the gas-phase dissociative ionization e⁻ + Ti(vinyl)(OMe)3 → Ti(OMe)3 + C2H3⁺ + 2 e⁻ was studied in r2SCAN-D4//ωB97X-D3(BJ) (remark: not checked against measurements), where its 0 K thermochemical threshold energy equals 11.53 eV.
Within r2SCAN-D4//ωB97X-D3(BJ), the gas-phase dissociative ionization e⁻ + TaCl5(SMe2) → TaCl5⁺ + Me2S + 2 e⁻ (remark: not checked against measurements) is found to have a 0 K thermochemical threshold energy of 10.99 eV.
Within ωB97M-V//ωB97X-D3(BJ), the gas-phase DEA channel HfCl(OH)$_{3}$ + e⁻ → HfCl(OH)$_{2}$⁻ + OH (remark: not checked against measurements) is found to have a 0 K thermochemical threshold energy of 4.97 eV.
Within ωB97M-V//ωB97X-D3(BJ), the gas-phase ion-pair formation e⁻ + MoCl3(OMe) → MoCl2(OMe)⁺ + Cl⁻ + e⁻ (remark: not checked against measurements) is found to have a 0 K thermochemical threshold energy of 7.81 eV.
the gas-phase dissociative ionization e⁻ + WCp(CO)2(NO) → WCp(CO)(NO)⁺ + CO + 2 e⁻ was studied in PBE0-D3(BJ)//ωB97X-D3(BJ) (remark: not checked against measurements), where its 0 K thermochemical threshold energy equals 9.87 eV.
Within CCSD(T)//ωB97X-D3(BJ), the gas-phase dissociative ionization e⁻ + AlMe2(iPr) → AlMe2 + iPr⁺ + 2 e⁻ (remark: not checked against measurements) is found to have a 0 K thermochemical threshold energy of 10.52 eV.
Within CCSD(T)//ωB97X-D3(BJ), the gas-phase electron-impact dissociative ionization SO$_{2}$Br$_{2}$ + e⁻ → SO$_{2}$Br⁺ (rearranged) + Br + 2e⁻ (remark: not checked against measurements) is found to have a 0 K thermochemical threshold energy of 11.47 eV.
Within B2GP-PLYP-D3(BJ)//ωB97X-D3(BJ), the appearance of I⁺ from gaseous CCl$_{2}$BrI under electron impact (co-products: CCl$_{2}$Br + 2 e⁻) (remark: this method's mean absolute error is over its lab check's limit) is found to have a 0 K thermochemical threshold energy of 11.90 eV.
Within B2GP-PLYP-D3(BJ)//ωB97X-D3(BJ), the gas-phase dissociative ionization e⁻ + MgH(NEtMe) → Mg(NEtMe) + H⁺ + 2 e⁻ (remark: not checked against measurements) is found to have a 0 K thermochemical threshold energy of 16.46 eV.
Within ωB97M-V//ωB97X-D3(BJ), the gas-phase dissociative electron attachment e⁻ + Ni(C2H4)(CO)3 → Ni(CO)3⁻ + C2H4 (remark: not checked against measurements) is found to have a 0 K thermochemical threshold energy of -0.26 eV.
the appearance of H⁺ from gaseous CH$_{2}$OH under electron impact (co-products: HCHO + 2 e⁻) (parent molecule: hydroxymethyl radical) was studied in PBE0-D3(BJ)//ωB97X-D3(BJ) (remark: not checked against measurements), where its 0 K thermochemical threshold energy equals 14.99 eV.
NCO⁻ formation from gaseous SiCl(NCO) by electron-induced ion-pair dissociation, leaving SiCl⁺ was studied in r2SCAN-D4//ωB97X-D3(BJ) (remark: not checked against measurements), where its 0 K thermochemical threshold energy equals 8.75 eV.
the gas-phase ion-pair formation e⁻ + Mo(CO)(PMe3) → Mo(CO)⁻ + PMe3⁺ + e⁻ was studied in r2SCAN-D4//ωB97X-D3(BJ) (remark: not checked against measurements; a ground state's spin is unsure), where its 0 K thermochemical threshold energy equals 8.43 eV.
Within B2GP-PLYP-D3(BJ)//ωB97X-D3(BJ), the gas-phase electron–SnCl$_{2}$Br collision process yielding the SnCl$_{2}$⁺ fragment ion, a neutral Br atom and 2 free electrons (remark: not checked against measurements) is found to have a 0 K thermochemical threshold energy of 11.25 eV.
Within PBE0-D3(BJ)//ωB97X-D3(BJ), the gas-phase dissociative ionization e⁻ + GeCl3(dmp) → GeCl3 + dmp⁺ (rearranged) + 2 e⁻ (dmp: 3-dimethylaminopropyl) (remark: not checked against measurements) is found to have a 0 K thermochemical threshold energy of 8.31 eV.
OH⁻ formation from gaseous MoCl(OH) by electron-induced ion-pair dissociation, leaving MoCl⁺ was studied in CCSD(T)//ωB97X-D3(BJ) (remark: not checked against measurements), where its 0 K thermochemical threshold energy equals 10.46 eV.
the gas-phase dissociative ionization e⁻ + SiEt2Cl2 → SiEt2Cl⁺ + Cl + 2 e⁻ was studied in B2GP-PLYP-D3(BJ)//ωB97X-D3(BJ) (remark: not checked against measurements), where its 0 K thermochemical threshold energy equals 11.39 eV.
the gas-phase dissociative ionization e⁻ + PHCl → PCl⁺ + H + 2 e⁻ was studied in r2SCAN-D4//ωB97X-D3(BJ) (remark: not checked against measurements), where its 0 K thermochemical threshold energy equals 12.30 eV.
Within B2GP-PLYP-D3(BJ)//ωB97X-D3(BJ), the gas-phase dissociative ionization e⁻ + InCl2(NEtMe) → InCl2 + NEtMe⁺ (rearranged) + 2 e⁻ (remark: not checked against measurements) is found to have a 0 K thermochemical threshold energy of 7.58 eV.
the gas-phase ion-pair formation e⁻ + GaHF2 → GaF2⁺ + H⁻ + e⁻ was studied in CCSD(T)//ωB97X-D3(BJ) (remark: not checked against measurements), where its 0 K thermochemical threshold energy equals 11.97 eV.
the appearance of Cl⁺ from gaseous RuClBr under electron impact (co-products: RuBr + 2 e⁻) was studied in B2GP-PLYP-D3(BJ)//ωB97X-D3(BJ) (remark: not checked against measurements), where its 0 K thermochemical threshold energy equals 16.71 eV.
Within CCSD(T)//ωB97X-D3(BJ), dissociative electron attachment to gas-phase SiBrI$_{3}$ yielding I⁻ and SiBrI$_{2}$ (remark: not checked against measurements) is found to have a 0 K thermochemical threshold energy of -0.15 eV.
the gas-phase dissociative ionization e⁻ + HfMe(NMe2)2 → Hf(NMe2)2 + CH3⁺ + 2 e⁻ was studied in ωB97M-V//ωB97X-D3(BJ) (remark: not checked against measurements), where its 0 K thermochemical threshold energy equals 12.65 eV.
Within r2SCAN-D4//ωB97X-D3(BJ), the gas-phase electron–Ta(SiH$_{3}$)Cl$_{4}$ collision process yielding the Ta(SiH$_{3}$)Cl$_{3}$⁺ fragment ion, a neutral Cl atom and 2 free electrons (remark: not checked against measurements) is found to have a 0 K thermochemical threshold energy of 11.03 eV.